Calculated properties

crystal & space group & case & theory & volume [Å3/atom] \\
\hline
AgSe & I4/m & +2.4% uniaxial deformation along [001] & PBEsol & 23.9 \\
VSi & P213 & - & OFR2 & 13.0 \\
CsScCuF6 & P312 & - & r2SCAN & 18.5 \\
Ni8AuInSn2 & P3m1 & at 4 GPa & vdW-DF2 & 14.8 \\